We ran r²SCAN on neutral antisite tantalum on the strontium sublattice in tetragonal Sr2NiTaO6 (I4/m, #87) (periodic cell with 40 atoms) and found that its mean outward shift of the defect site's first shell of neighbours is -0.246 Å and its largest shift of a host atom is 0.572 Å.
We ran r²SCAN on a neutral vacancy on the strontium sublattice in rhombohedral SrCaPI (R3m, #160) (periodic cell with 28 atoms) and found that its mean outward shift of the defect site's first shell of neighbours is 0.061 Å and its largest shift of a host atom is 0.092 Å.
When neutral antisite tellurium on the palladium sublattice (next to 2 Sb and 4 Te) in trigonal Pd2SbTe3 (P-3, #147) (periodic cell with 36 atoms) is calculated with r²SCAN, the mean outward shift of the defect site's first shell of neighbours is 0.287 Å and the largest shift of a host atom is 0.293 Å.
We ran r²SCAN on a neutral F vacancy in Ag2IrF6 (P-31m) (27-atom cell) and found that its mean outward shift of the defect site's first shell of neighbours is -0.116 Å and its largest shift of a host atom is 0.265 Å.
When neutral antisite aluminum on the gold sublattice in trigonal Au3Ag7Al (P3, #143) (periodic cell with 33 atoms) is calculated with r²SCAN, the mean outward shift of the defect site's first shell of neighbours is -0.058 Å and the largest shift of a host atom is 0.240 Å.
We ran r²SCAN on a neutral Au vacancy in SrAuBi (F-43m) (24-atom cell) and found that its mean outward shift of the defect site's first shell of neighbours is -0.103 Å and its largest shift of a host atom is 0.294 Å.
We ran r²SCAN on neutral antisite zinc on the aluminum sublattice in rhombohedral BaPdZnAl (R3m, #160) (periodic cell with 32 atoms) and found that its mean outward shift of the defect site's first shell of neighbours is 0.020 Å and its largest shift of a host atom is 0.181 Å.
When a neutral vacancy on the oxygen sublattice (site 5 of 5) in orthorhombic Sr4Ti4O11 (Pmm2, #25) (periodic cell with 38 atoms) is calculated with GGA-PBEsol, the mean outward shift of the defect site's first shell of neighbours is 0.069 Å and the largest shift of a host atom is 0.276 Å.
When neutral antisite uranium on the iridium sublattice (next to 6 Sn and 3 U) in hexagonal UIrSn (P-62m, #189) (periodic cell with 27 atoms) is calculated with GGA-PBEsol, the mean outward shift of the defect site's first shell of neighbours is 0.048 Å and the largest shift of a host atom is 0.494 Å.
When a neutral vacancy on the zirconium sublattice (site 3 of 4) in tetragonal ScZr9In2 (P4/mmm, #123) (periodic cell with 24 atoms) is calculated with r²SCAN, the mean outward shift of the defect site's first shell of neighbours is -0.023 Å and the largest shift of a host atom is 0.099 Å.
When a neutral Sb-on-Bi antisite (site 3 of 3) in Sc2Bi3SbTe9 (P1) (30-atom cell) is calculated with r2SCAN+D3(BJ), the mean outward shift of the defect site's first shell of neighbours is -0.049 Å and the largest shift of a host atom is 0.077 Å.
When a neutral vacancy on the nitrogen sublattice (site 3 of 6) in trigonal Hf2TaNb3N6 (P3m1, #156) (periodic cell with 48 atoms) is calculated with r²SCAN, the mean outward shift of the defect site's first shell of neighbours is 0.001 Å and the largest shift of a host atom is 0.048 Å.
When a neutral vacancy on the calcium sublattice in monoclinic Ca2CrPO7 (Cm, #8) (periodic cell with 33 atoms) is calculated with r²SCAN, the mean outward shift of the defect site's first shell of neighbours is 0.394 Å and the largest shift of a host atom is 0.851 Å.
When a neutral vacancy on the strontium sublattice in monoclinic Sr2LuWO6 (C2/m, #12) (periodic cell with 30 atoms) is calculated with r²SCAN, the mean outward shift of the defect site's first shell of neighbours is 0.223 Å and the largest shift of a host atom is 0.267 Å.
When a neutral vacancy on the bismuth sublattice in trigonal BaMgBiH (P3m1, #156) (periodic cell with 32 atoms) is calculated with r²SCAN, the mean outward shift of the defect site's first shell of neighbours is -0.362 Å and the largest shift of a host atom is 0.370 Å.
When a neutral vacancy on the tellurium sublattice (site 2 of 3) in monoclinic W2Mo2S5Te3 (Pm, #6) (periodic cell with 24 atoms) is calculated with r2SCAN+rVV10, the mean outward shift of the defect site's first shell of neighbours is -0.070 Å and the largest shift of a host atom is 0.084 Å.
When a neutral vacancy on the aluminum sublattice (site 2 of 4) in monoclinic TiAl7 (C2/m, #12) (periodic cell with 32 atoms) is calculated with GGA-PBEsol, the mean outward shift of the defect site's first shell of neighbours is -0.037 Å and the largest shift of a host atom is 0.082 Å.
We ran r²SCAN on a neutral vacancy on the nickel sublattice in monoclinic Rh3NiB2 (C2/m, #12) (periodic cell with 36 atoms) and found that its mean outward shift of the defect site's first shell of neighbours is 0.026 Å and its largest shift of a host atom is 0.724 Å.
When a neutral vacancy on the barium sublattice (site 1 of 2) in hexagonal Ba2IrO6 (P63mc, #186) (periodic cell with 54 atoms) is calculated with r²SCAN, the mean outward shift of the defect site's first shell of neighbours is 0.100 Å and the largest shift of a host atom is 0.165 Å.
When a neutral vacancy on the magnesium sublattice (site 3 of 3) in tetragonal Mg6CoNiO8 (P4/mmm, #123) (periodic cell with 32 atoms) is calculated with r²SCAN, the mean outward shift of the defect site's first shell of neighbours is 0.101 Å and the largest shift of a host atom is 0.184 Å.
When a neutral Co-on-B antisite in LaFeCoB2 (I-4m2) (25-atom cell) is calculated with r²SCAN, the mean outward shift of the defect site's first shell of neighbours is -0.030 Å and the largest shift of a host atom is 0.344 Å.
We ran r²SCAN on a neutral As vacancy (5-fold site) in HfZrGe2As2 (P4mm) (24-atom cell) and found that its mean outward shift of the defect site's first shell of neighbours is 0.063 Å and its largest shift of a host atom is 0.084 Å.
When a neutral vacancy on the fluorine sublattice (site 1 of 3) in monoclinic SrCrF5 (C2/c, #15) (periodic cell with 28 atoms) is calculated with r²SCAN, the mean outward shift of the defect site's first shell of neighbours is -0.017 Å and the largest shift of a host atom is 0.179 Å.
When a neutral vacancy on the francium sublattice in rhombohedral FrPbF3 (R3c, #161) (periodic cell with 30 atoms) is calculated with r²SCAN, the mean outward shift of the defect site's first shell of neighbours is 0.266 Å and the largest shift of a host atom is 0.435 Å.